DFT results

orthorhombic CoGeOSe [Pca21]; r2SCAN meta-GGA; distance to the next valence band of its spin: 0.00 eV
CsCu2Cl3 [Cmcm]; r2SCAN+rVV10; electron density of states mass: 0.41 m_e; effective density of conduction states at 300 K: 6.6e+18 per cm³; distance to the next conduction band: 1.39 eV; hole mass: 15 m_e; hole density of states mass: 8.9 m_e; effective density of valence states at 300 K: 6.6e+20 per cm³
monoclinic PtNiY2O6 [P21/c]; HSE06 hybrid DFT; calculated least direct gap: 3.65 eV; calculated band gap with spin-orbit coupling: 3.47 eV
rhombohedral InPd8Sr3 [R3m]; r2SCAN meta-GGA; shear modulus: 28.0 GPa; Young's modulus: 76.5 GPa; Poisson ratio: 0.37; density: 8.71 g/cm³; hydrostatic bulk modulus: 96.0 GPa; universal anisotropy index: 0.12